r²SCAN predicts that orthorhombic CaPd₆Sn₆ (No. 71) has a PDOS(EF) of calcium 3d orbitals per eV per atom of Ca of 0.55, a PDOS(EF) of palladium 4d orbitals per eV per atom of Pd of 0.30, a PDOS(EF) of tin 5s orbitals per eV per atom of Sn of 0.084 and a PDOS(EF) of tin 5p orbitals per eV per atom of Sn of 0.42.
r²SCAN predicts that rhombohedral Cu₃Al (No. 166) has a PDOS(EF) of copper 3d orbitals per eV per atom of Cu of 0.097 and a PDOS(EF) of aluminum 3p orbitals per eV per atom of Al of 0.38.
r²SCAN predicts that monoclinic Zr₄W₂C₃P₃ (No. 15) has a PDOS(EF) of zirconium 4d orbitals per eV per atom of Zr of 0.40, a PDOS(EF) of tungsten 5d orbitals per eV per atom of W of 0.53, a PDOS(EF) of carbon 2p orbitals per eV per atom of C of 0.054 and a PDOS(EF) of phosphorus 3p orbitals per eV per atom of P of 0.082.
r²SCAN gives orthorhombic Sr₈Cu₃In₄N₅ (No. 71) a PDOS(EF) of strontium 4d orbitals per eV per atom of Sr of 0.092, a PDOS(EF) of copper 3d orbitals per eV per atom of Cu of 0.027, a PDOS(EF) of indium 5s orbitals per eV per atom of In of 0.019, a PDOS(EF) of indium 5p orbitals per eV per atom of In of 0.40 and a PDOS(EF) of nitrogen 2p orbitals per eV per atom of N of 0.055.